Within r2SCAN, V12MoSi3 in Pmmm is found to have a lightness in the CIE L*a*b* color space of 82, an a* (CIELAB colour) of 1, a b* of 1 and a chroma C* of 2. Ca2Ni3B6 in Cmmm was studied in r2SCAN, where its lightness in the CIE L*a*b* color space equals 79, its a* (CIELAB colour) equals -2, its b* equals 6 and its chroma C* equals 6. Within r2SCAN, AgZr2S4 in Fd-3m is found to have a lightness in the CIE L*a*b* color space of 62, an a* (CIELAB colour) of -7, a b* of -4 and a chroma C* of 8. Within r2SCAN, intermetallic Eu<sub>3</sub>Pd<sub>2</sub> in R-3, rhombohedral is found to have a lightness in the CIE L*a*b* color space of 76, an a* (CIELAB colour) of 2, a b* of 4 and a chroma C* of 4. intermetallic Y<sub>3</sub>Cu<sub>4</sub>Zn<sub>4</sub> in Immm, orthorhombic was studied in r2SCAN, where its lightness in the CIE L*a*b* color space equals 88, its a* (CIELAB colour) equals -3, its b* equals 19 and its chroma C* equals 19. the yttrium cobalt boride YCoB<sub>4</sub> in I4/mmm, tetragonal was studied in r2SCAN, where its lightness in the CIE L*a*b* color space equals 76, its a* (CIELAB colour) equals 1, its b* equals 7 and its chroma C* equals 8. Within r2SCAN, the scandium nickel silicide Sc<sub>2</sub>Ni<sub>3</sub>Si<sub>4</sub> in Cmce, orthorhombic is found to have a lightness in the CIE L*a*b* color space of 76, an a* (CIELAB colour) of 2, a b* of 4 and a chroma C* of 5. intermetallic YZr<sub>4</sub>Rh<sub>5</sub> in P4/mmm, tetragonal was studied in r2SCAN, where its lightness in the CIE L*a*b* color space equals 71, its a* (CIELAB colour) equals 4, its b* equals 8 and its chroma C* equals 9. Within r2SCAN, the strontium nickel rhodium antimonide Sr<sub>2</sub>Ni<sub>3</sub>RhSb<sub>4</sub> in P-4m2, tetragonal is found to have a lightness in the CIE L*a*b* color space of 71, an a* (CIELAB colour) of 5, a b* of 8 and a chroma C* of 9. Within r2SCAN, intermetallic Ti<sub>2</sub>Sn in P6<sub>3</sub>/mmc, hexagonal is found to have a lightness in the CIE L*a*b* color space of 77, an a* (CIELAB colour) of -1, a b* of 6 and a chroma C* of 6. Within r2SCAN, the calcium tin nitride Ca<sub>3</sub>Sn<sub>2</sub>N<sub>2</sub> in I4/mmm, tetragonal is found to have a lightness in the CIE L*a*b* color space of 64, an a* (CIELAB colour) of 7, a b* of -5 and a chroma C* of 9. intermetallic MgPd<sub>6</sub>Au<sub>8</sub> in R-3, rhombohedral was studied in r2SCAN, where its lightness in the CIE L*a*b* color space equals 80, its a* (CIELAB colour) equals 0.00, its b* equals 1 and its chroma C* equals 1. intermetallic MgTi in P4/nmm, tetragonal was studied in r2SCAN, where its lightness in the CIE L*a*b* color space equals 85, its a* (CIELAB colour) equals -2, its b* equals 1 and its chroma C* equals 2. intermetallic SrCu<sub>4</sub>Al<sub>4</sub> in I4/m, tetragonal was studied in r2SCAN, where its lightness in the CIE L*a*b* color space equals 84, its a* (CIELAB colour) equals -1, its b* equals 2 and its chroma C* equals 2. Within r2SCAN, the lanthanum silver gold silicide La<sub>2</sub>AgAu<sub>4</sub>Si<sub>3</sub> in P-4m2, tetragonal is found to have a lightness in the CIE L*a*b* color space of 77, an a* (CIELAB colour) of -1, a b* of 3 and a chroma C* of 3. Within r2SCAN, Ba3Pt3Zn2 in Cmcm is found to have a lightness in the CIE L*a*b* color space of 71, an a* (CIELAB colour) of 0.00, a b* of 2 and a chroma C* of 2.